Computed values

With LDA (VWN), we obtain for SrInO3 (Pm-3m) a DOS near EF (about ±0.4 eV) of 0.752 states/eV per atom.

Calculations on monoclinic ordered Sn0.375Si0.125Ge0.5 (Pm) with MS-B86bl yield a DOS near EF (about ±0.4 eV) of 0.075 states/eV per atom.

With HSE, we obtain for tetragonal AgIrBa2N (P4/mmm) a DOS near EF (about ±0.4 eV) of 0.341 states/eV per atom.

Calculations on monoclinic TaCa2O3 (C2/m) (in the unit cell of Ca2VO3) with r²SCAN (remark: doubtful: a missing or small moment may come from starting with too little spin, or none) yield a DOS near EF (about ±0.4 eV) of 0.280 states/eV per atom.

Calculations on D022 TiAl3 (I4/mmm) with HSE yield a DOS near EF (about ±0.4 eV) of 0.346 states/eV per atom and a highest phonon frequency at q = 0 for the cell used in the calculation of 360.8 1/cm.

Calculations on tetragonal NiCo3Zr8 (P422) with LDA yield a DOS near EF (about ±0.4 eV) of 1.193 states/eV per atom.

Calculations on monoclinic MoTaTi6Ge4 (C2/m) with HSE12s yield a DOS near EF (about ±0.4 eV) of 0.588 states/eV per atom.

Calculations on Ru3PtCu2Al6 (I4mm) with r²SCAN yield a DOS near EF (about ±0.4 eV) of 0.285 states/eV per atom and a highest phonon frequency at q = 0 for the cell used in the calculation of 408.6 1/cm.

Calculations on trigonal ordered TaSnS3.5Se0.5 (P3m1) (ε = +1.5% along [11-20], all other strain components zero) with MVS yield a DOS near EF (about ±0.4 eV) of 0.297 states/eV per atom.

Calculations on NiBiIn4 (P4/mmm) with GGA-PBEsol yield a DOS near EF (about ±0.4 eV) of 0.484 states/eV per atom.

Calculations on Pt3Pd3Ag3In2Si (Cmm2) with GGA-PBEsol yield a DOS near EF (about ±0.4 eV) of 0.332 states/eV per atom.

Calculations on tetragonal Ni2RhTi (P4/mmm) with SOGGA11 yield a DOS near EF (about ±0.4 eV) of 0.907 states/eV per atom, a spin polarization near the Fermi level of -13.04 % and a highest spin magnetic moment among all atomic sites of 0.194 μB.

Calculations on tetragonal Al3AgFeMn (I4/mmm) with SCAN+rVV10 (remark: doubtful: the cell isn't fully relaxed) yield a DOS near EF (about ±0.4 eV) of 0.398 states/eV per atom, a spin polarization near the Fermi level of -23.75 % and a highest spin magnetic moment among all atomic sites of 3.193 μB.

With SCAN+rVV10, we obtain for AlIn2GaPSb3 (Pm) a DOS near EF (about ±0.4 eV) of 0.093 states/eV per atom and an excess enthalpy over a mechanical mixture of Amm2 In3GaPSb3 and Amm2 Al3GaPSb3 of 13.51 meV per atom.

With r²SCAN, we obtain for hexagonal Hf6SeS5 (P-62m) a DOS near EF (about ±0.4 eV) of 0.297 states/eV per atom, a highest phonon frequency at q = 0 for the cell used in the calculation of 337.0 1/cm and an excess enthalpy over a mechanical mixture of P63/mmc HfSe and P63/mmc HfS of 9.609 meV per atom.

Calculations on orthorhombic Pd2SrAs2 (Fmmm) with LDA yield a DOS near EF (about ±0.4 eV) of 0.410 states/eV per atom.